HSE06 predicts that Rb2Co2NiS4 (Fmmm) (remark: doubtful: it includes the strain energy of another functional's geometry) has a formation energy of -0.92 eV/atom.

PET-MAD-S 1.6 (machine-learned potential) predicts that Pb2Sr7BaTe10 (Amm2) has a formation energy of -1.76 eV/atom.

MACE-MPA-0 (machine-learned potential) gives La8Sb4AsS3 (C2/m) a formation energy of -1.61 eV/atom.

HSE06 gives CsUTiTe5 (Pmma) (remark: doubtful: it includes the strain energy of another functional's geometry) a formation energy of -1.04 eV/atom.